Compound, Case, Method, Remark, Result
"In-Ga-Zn oxide (amorphous, 1:4:1 metal atomic ratio)", "O atom (bonded to 1 In and 2 Ga; 2.32 Å from the defect) at interstitial H (charge +1; as a hydroxyl; nearest metals Ga at 2.3 Å, Ga at 2.6 Å, In at 2.7 Å, Zn at 3.0 Å and Ga at 3.2 Å)", LAK on r2SCAN geometries, "such values missed their lab check; a learned potential made the glass; the sign means little, as η is near 1", quadrupole coupling C_Q of ¹⁷O -4.53 MHz
amorphous indium gallium oxide with an atomic In:Ga ratio of 1:2, "O atom (bonded to 3 Ga at 1.81 to 1.91 Å), defect-free, quenched sample 7", r2SCAN meta-GGA, such values missed their lab check; a learned potential made the glass, quadrupole coupling C_Q of ¹⁷O 4.74 MHz; field-gradient asymmetry η 0.83
amorphous In-Ga-Zn oxide (In:Ga:Zn = 1:2:1), "O atom (bonded to 2 Ga and 1 Zn; 2.89 Å from the defect) at an O vacancy (charge 0; the missing O was bonded to 1 In and 2 Ga; nearest metals Ga at 1.4 Å, Ga at 1.5 Å, In at 3.3 Å, In at 3.4 Å and Ga at 3.5 Å)", LAK on r2SCAN geometries, such values missed their lab check; a learned potential made the glass; includes a lasting rearrangement of the glass, quadrupole coupling C_Q of ¹⁷O 5.13 MHz
"In-Ga-Zn oxide (amorphous, 1:1:4 metal atomic ratio)", "O atom (bonded to 2 Ga and 2 Zn at 1.84 to 2.25 Å), defect-free, quenched sample 6", HSE06 on r2SCAN geometries, such values missed their lab check; a learned potential made the glass, quadrupole coupling C_Q of ¹⁷O -3.99 MHz
amorphous gallium zinc oxide with an atomic Ga:Zn ratio of 1:2, "O atom (bonded to 4 Zn; 3.18 Å from the defect) at interstitial H (charge -1; as a hydroxyl; nearest metals Ga at 2.4 Å, Zn at 2.4 Å, Zn at 2.5 Å, Zn at 2.6 Å and Zn at 2.7 Å)", r2SCAN meta-GGA, "such values missed their lab check; a learned potential made the glass; metals trap two of the electrons, and in HSE06 such forms are almost never as stable as charge +1", quadrupole coupling C_Q of ¹⁷O 2.80 MHz; field-gradient asymmetry η 0.57
amorphous gallium zinc oxide with an atomic Ga:Zn ratio of 5:1, "O atom (bonded to 2 Ga and 1 Zn; to 3 Ga and 1 Zn without the defect; 2.33 Å from the defect) at an O vacancy with one H 3.9 Å away (charge -1; as H on metal; the missing O was bonded to 2 Ga and 2 Zn; the metals nearest to the vacant site are Ga at 1.4 Å, Ga at 1.7 Å, Ga at 2.1 Å, Ga at 3.0 Å and Ga at 3.6 Å)", HSE06 on r2SCAN geometries, such values missed their lab check; a learned potential made the glass; metals trap two of the electrons, quadrupole coupling C_Q of ¹⁷O 5.37 MHz
amorphous indium zinc oxide with an atomic In:Zn ratio of 2:1, "O atom (bonded to 3 In and 1 Zn; 2.85 Å from the defect) at interstitial H (charge -1; as a hydroxyl; nearest metals In at 2.4 Å, In at 2.5 Å, Zn at 2.6 Å, In at 2.7 Å and In at 2.8 Å)", LAK on r2SCAN geometries, "such values missed their lab check; a learned potential made the glass; it may ionize in a larger cell; metals trap two of the electrons, and in HSE06 such forms are almost never as stable as charge +1; includes a lasting rearrangement of the glass", quadrupole coupling C_Q of ¹⁷O -2.50 MHz
"In-Ga-Zn oxide (amorphous, 2:3:1 metal atomic ratio)", "O atom (bonded to 1 In, 1 Ga and 1 Zn; 3.49 Å from the defect) at interstitial H (charge -1; as H on metal; nearest metals Ga at 1.6 Å, Ga at 2.3 Å, Ga at 2.5 Å, Ga at 2.7 Å and Ga at 3.0 Å)", LAK on r2SCAN geometries, such values missed their lab check; a learned potential made the glass; usually not the lowest form at this charge, quadrupole coupling C_Q of ¹⁷O 4.50 MHz